Computed values

tetragonal SrTiO₃ (I4/mcm), substitutional mercury on the titanium site, total magnetic moment 1 μB for q = +1 and 0 μB for q = 0, metastable configuration at q = +1 | HISS (remark: one charge is never the lowest (negative U); depends on the cell's size; may include a distortion of the host itself; such values missed their lab check) | emission width at 0 K (electron capture at charge +1): 0.59 eV
β-Ga₂O₃, substitutional rhodium on the gallium site, charge +2, spin 1, on the Ga site with 6 O at a mean 2.00 Å, about Cs symmetry, nucleus: O with 3 Ga at 1.93 to 2.18 Å and 1 Rh at 1.94 Å, 1.94 Å from the atom with the most spin | hybrid DFT (HSE06) | isotropic ¹⁷O hyperfine coupling a: -2.23 MHz | axial ¹⁷O hyperfine coupling b (A∥ = a + 2b): 3.83 MHz | quadrupole coupling eQVzz/h of ¹⁷O: -4.47 MHz | field-gradient asymmetry η: 0.63 | net spin on the atom (in its Voronoi cell): 0.062 electrons | net s spin on the atom (in its PAW sphere): 0.001 electrons
Sc-substituted rutile TiO₂ (8-f.u. supercell, 2 Sc_Ti, 1 oxygen vacancy), fully strained (110) epilayer on MoO₂, lowest-energy configuration sampled, SG Cm | DFT-PBEsol (remark: not checked against measurements; for one orientation of the dopants; the film keeps a shear from its dopants' order) | strain imposed on the film's plane through the basal lattice constant (positive if tensile): 4.28 % | strain imposed on the film's plane through lattice constant c (positive if tensile): -8.86 %
otherwise saturated H/Si(110) surface, reaction SnH3* + H* → SnH2* + H2(g) (elimination from an adsorbed fragment; the group's H leaves with the other site's H) at two bonded surface atoms (Si-SnH3 and Si-H), cell area 1.25 nm² | HSE06-D3(BJ)//r2SCAN+rVV10 (remark: not checked against measurements; the path ends above the lowest product, and the step's own rise may be far lower; the path's product lies well above the lowest) | overall barrier (largest rise from any state to a later one, desorption included): 1.99 eV
non-crystalline Ga-Zn oxide of metal composition Ga:Zn = 1:1, O atom (bonded to 2 Ga and 2 Zn at 1.88 to 2.12 Å), defect-free quenched configuration #6 | HSE06 on r2SCAN geometries (remark: such values missed their lab check; a learned potential made the glass) | quadrupole coupling C_Q of ¹⁷O: 3.08 MHz
dissociation of adsorbed CH₃OH into adsorbed CH₂OH and H on (CH₃)₃CN-precovered Mo(321) (3.0 (CH₃)₃CN per nm²), supercell area of 1.67 nm² | optB88-vdW//rev-vdW-DF2 (remark: the same calculation in rev-vdW-DF2 missed its lab check on clean surfaces' barriers; the layer has a lower arrangement that the search missed; the layer rearranges into a higher form than its reference, and a lower one may exist; the search may have missed a lower arrangement of the layer) | activation barrier from the adsorbed reactant: 0.95 eV | reverse activation barrier from the separately adsorbed products: 1.65 eV
hexagonal La₂O₃ (P-3m1), substitutional carbon on the oxygen site, net charge 0, electron spin 1, O position with 6 × La at d_avg = 2.73 Å, defect symmetry ≈ C2h | hybrid DFT (HSE06) (remark: such values missed their lab check; not corrected for spin contamination; values under 150 MHz may be the supercell's) | zero-field splitting D (spin-spin part only): 18285 MHz | size of the zero-field splitting E (spin-spin part only): 50 MHz
MgO, substitutional boron on the magnesium site next to substitutional scandium on the magnesium site, charge +2, atom: O with 1 B at 1.41 Å and 4 Mg at 2.18 to 2.25 Å, 1.4 Å from the defect | r2SCAN ΔSCF (remark: such values missed their lab check) | core-level O 1s binding-energy shift (relative to the perfect crystal): 2.68 eV | initial-state part of the O 1s shift (relative to the perfect crystal): 2.54 eV | final-state (screening) part of the O 1s shift (relative to the perfect crystal): 0.14 eV
reaction Ni(CH2CHCH2)Cp(g) + 5 AlH3(N(CH3)3)(g) → NiAl3(s) + AlH2(CH2CHCH2)(g) + AlCp(g) + 5 N(CH3)3(g) + 13/2 H2(g) | rev-vdW-DF2 (remark: this method missed its lab check, putting depositions too far uphill) | electronic reaction energy: -0.56 eV | reaction free energy with each gas at 1 bar (200 °C): -5.35 eV | reaction free energy with each gas at 1 bar (300 °C): -6.28 eV | reaction free energy with each gas at 1 bar (400 °C): -7.20 eV
NiSi₂ (Fm-3m), Ge dissolved, chemical potentials bounded by the elemental phases or spontaneous vacancy formation, competing compounds not considered | PBEsol on r2SCAN geometries (remark: not checked against measurements) | equilibrium activation energy of diffusion as an interstitial, from its most stable site (Ni-rich): 5.24 eV | equilibrium activation energy of diffusion as an interstitial, from its most stable site (Si-rich): 4.57 eV
(101) face of α-cristobalite SiO₂ carrying 4.9 NH₂ per nm², etch step (*O)3Si(NH2) + HCl(g) → (*O)3SiCl + NH3(g) (HCl replacing NH2), cell area 1.63 nm² | r2SCAN+rVV10 (remark: a proton is already shared or passed in the adsorbed state; the surface is metastable, as it has a lower form) | zero-point correction to the adsorption energy before reaction: 0.13 eV
an adatom of Si on free-standing monolayer WSi2N4 | rev-vdW-DF2 (remark: such values missed their lab check) | transition level above valence band (+1/0): 0.19 eV | transition level below conduction band (+1/0): 1.89 eV | transition level relative to the vacuum level (+1/0): -5.16 eV | transition level above valence band (0/-1): 1.68 eV | transition level below conduction band (0/-1): 0.40 eV | transition level relative to the vacuum level (0/-1): -3.67 eV
(0001) face of beta-Si₃N₄ carrying 6.0 NH₂ sites and 6.0 NH sites per nm², band of the N-C stretch of CH3 bonded to N (mixed with the C-C stretch of CH3 bonded to C; the lower in wavenumber of 2 such; one mode per cell) at the reacting site before the step N-Hf(NH2)(NEtMe)2* + NH3 → N-Hf(NH2)2(NEtMe)* + HNEtMe (earlier: Hf(NEtMe)4 binds at N-H and loses NEtMe as HNEtMe, then NH3 replaces the grafted group's NEtMe with NH2, releasing HNEtMe), 1.5 nm² surface cell | DFT-PBEsol (remark: not checked against measurements; rough, from few k-points) | infrared intensity (per cell, summed over both in-plane directions): 130 km/mol
AlN, substitutional osmium on the aluminum site, charge -2, spin 3/2, about C3v symmetry, nucleus: Al with 4 N at 1.82 to 1.93 Å, 2.84 Å from the atom with the most spin, mean of 3 alike | PBEsol on HSE06 geometries | quadrupole coupling eQVzz/h of ²⁷Al: -5.85 MHz | net spin on the atom (in its Voronoi cell): 0.032 electrons
interstitial O₂ in amorphous In-Ga-O (In:Ga = 1:1) | hybrid DFT (HSE06) (remark: a learned potential made the glass; not checked against measurements; only 4 of 8 sites gave a value; it may sooner change its charge at most sites; a lower hop is often missed; one hop doesn't show how mobile it is; the sites that gave a value needn't be typical) | standard deviation over sites beside voids of the lowest single-hop barrier (charge 0, O2 moves to another place): 0.57 eV
wurtzite GaN (P63mc), K on Ga's site, charge -1, spin 1/2, about Cs symmetry, nucleus: N with 4 Ga at 1.93 to 1.96 Å, 2.81 Å from the atom with the most spin, mean of 2 alike | r2SCAN on HSE06 geometries | quadrupole coupling eQVzz/h of ¹⁴N: -0.25 MHz | net spin on the atom (in its Voronoi cell): 0.044 electrons